{"formula": "breithauptite (NiSb)", "case": "(202̄1)-oriented surface, spin polarization neglected", "xc": "r²SCAN", "work function Φ [eV]": 4.65}
{"formula": "Mo2Si", "sg": "I4/mcm", "case": "(103) surface", "xc": "r²SCAN", "work function Φ [eV]": 4.31}
{"formula": "TiMoAl6", "sg": "P4/mmm", "case": "(110) surface", "xc": "r²SCAN", "work function Φ [eV]": 4.12}
{"formula": "IrCr₆ScTe₁₂", "sg": "P3̄1m, No. 162", "case": "(21̄1̄2)-oriented surface", "xc": "r²SCAN", "work function Φ [eV]": 4.97}
{"formula": "Sn₃GaSb", "sg": "C2/m, No. 12", "case": "(601̄)-oriented surface", "xc": "r2SCAN+rVV10", "work function Φ [eV]": 4.45}
{"formula": "CoCrErSi₂", "sg": "P4/nmm, No. 129", "case": "(103)-oriented surface", "xc": "r²SCAN", "work function Φ [eV]": 4.16}
{"formula": "Fe3Zn", "sg": "Fm-3m", "case": "(111) surface", "xc": "r²SCAN", "work function Φ [eV]": 4.14}
{"formula": "PrZn3", "sg": "Pnma", "case": "(101) surface", "xc": "r²SCAN", "work function Φ [eV]": 3.48}
{"formula": "Ir₃Mn₄Ge", "sg": "Pmmm, No. 47", "case": "(112)-oriented surface", "xc": "r²SCAN", "work function Φ [eV]": 4.68}
{"formula": "SnFe₂AgC₂O₄F₁₂", "sg": "C2/m, No. 12", "case": "(001)-oriented surface", "xc": "r2SCAN+rVV10", "work function Φ [eV]": 7.20}
{"formula": "FeZnP2", "sg": "P63/mmc", "case": "(11-23) surface", "xc": "r²SCAN", "work function Φ [eV]": 4.50}
{"formula": "Fe₆CSb₂", "sg": "P3̄m1, No. 164", "case": "(101̄0)-oriented surface", "xc": "r²SCAN", "work function Φ [eV]": 4.40}
{"formula": "CoW₂Ti", "sg": "Fm3̄m, No. 225", "case": "(221)-oriented surface", "xc": "PBEsol", "work function Φ [eV]": 4.17}
{"formula": "Fe6AlGe", "sg": "P4/mmm", "case": "(112) surface", "xc": "r²SCAN", "work function Φ [eV]": 4.69}
{"formula": "LiFe2Mo3N6", "sg": "Cmcm", "case": "(001) surface", "xc": "PBEsol", "work function Φ [eV]": 3.29}
{"formula": "Pt₂Mn", "sg": "I4/mmm, No. 139", "case": "(001)-oriented surface", "xc": "r²SCAN", "work function Φ [eV]": 5.22}